First-principles data

Within DFT (LDA), Si4GeSn3 [Pmm2] (at 0.5 GPa) is found to have a density of states within about 0.2 eV of the Fermi level of 0.041 states/eV per atom.
Ti3NbMoGa3 [P4mm] was studied in DFT-PBEsol, where its density of states within about 0.2 eV of the Fermi level equals 1.046 states/eV per atom.
SrAg4 [I4/mmm] was studied in DFT-HSE06, where its density of states within about 0.2 eV of the Fermi level equals 0.288 states/eV per atom.
Mg4PdGa [I422] was studied in rMS-RPBEl, where its density of states within about 0.2 eV of the Fermi level equals 0.333 states/eV per atom.